When Mo2V2STe7 (P3m1) is calculated with TASK, the net spin moment is 0.18 μB per atom.